DFT results

| Compound | Space group | System | Method | Remark | Surface energy [J/m²] |
|---|---|---|---|---|---|
| As3Hf2Si(001) slab | P-4m2 | - | r2SCAN+rVV10 | - | 1.10 |
| O8TiZr3(112) slab | I-42m | - | DFT (r2SCAN) | - | 1.34 |
| Mg7O12SrZn4(02-21) slab | P3m1 | - | DFT (r2SCAN) | - | 1.04 |
| sulvanite copper niobium sulfide(311) slab | P-43m | - | DFT (r2SCAN) | may be polar | 0.65 |
| cubic perovskite SrTaO3 | Pm-3m | (221) surface | DFT (r2SCAN) | - | 1.27 |
| Hg3Se4Zn(001) slab | I-42m | - | r2SCAN+rVV10 | - | 0.29 |
| LaMo16O48Y15(010) slab | Cm | - | r2SCAN+U | may be polar | 1.85 |
| CsK3(11-22) slab | P63/mmc | - | r2SCAN+rVV10 | perhaps lowered by a distortion | 0.11 |
| LuRuB2 | Pnma | (101) surface | DFT-PBEsol | - | 2.22 |
| BaOSeZn(20-21) slab | P63mc | - | DFT (r2SCAN) | - | 0.54 |
| InSe3 | P1 | (010) surface | r2SCAN+rVV10 | - | 0.16 |
| Ba2GeSe4 | P21/m | (010) surface | r2SCAN+rVV10 | - | 0.43 |
| κ-phase CoHf9W4(0001) slab | - | no spin | DFT (r2SCAN) | - | 2.42 |
| GeLi2MgTe4(103) slab | I-4 | - | DFT (r2SCAN) | - | 0.39 |
| BPd6(110) slab | C2/c | - | RPBE | - | 1.21 |
| La6MoO12 | R-3 | (10-10) surface | DFT (r2SCAN) | - | 0.82 |
| Nb48SbSi15(1-10) slab | P1 | - | DFT (r2SCAN) | - | 2.11 |
| Ni3B (trinickel boride) | Pnma | (120) slab, no spin | DFT (LDA) | - | 3.09 |
| Co3Ga(10-10) slab | P63/mmc | - | DFT (r2SCAN) | - | 1.43 |
| InNa5S4(011) slab | P21/m | - | DFT (r2SCAN) | perhaps lowered by a distortion | 0.35 |
| orthorhombic perovskite GaHoO3(001) slab | - | - | DFT-PBEsol | - | 1.48 |
| CdFe4NiO8(01-12) slab | R3m | - | r2SCAN+U | - | 1.12 |
| AgGe3Te4 | Pm | (10-2) surface | DFT (r2SCAN) | - | 0.25 |
| Ni2SbZn(110) slab | Fm-3m | no spin | DFT (r2SCAN) | - | 0.76 |
| W3Mn3C | Fd-3m | (100) surface | DFT (r2SCAN) | - | 3.06 |
| alpha-MnAs | P63/mmc | (10-10) surface | DFT (r2SCAN) | - | 0.88 |
| CaCu7N16P8(103) slab | I-4 | - | DFT (r2SCAN) | - | 0.69 |
| Se2SiSn(011) slab | Pmc21 | - | r2SCAN+rVV10 | - | 0.43 |
| GeMnTi(11-21) slab | P-62m | - | DFT (r2SCAN) | - | 1.68 |
| ErAl2 (erbium dialuminide) | Fd-3m | (211) slab | DFT (r2SCAN) | - | 1.48 |
| BiBr6Gd(001) slab | C2 | - | r2SCAN+rVV10 | - | 0.09 |
| Co5Fe2Sn(010) slab | Pbam | - | DFT (r2SCAN) | - | 1.47 |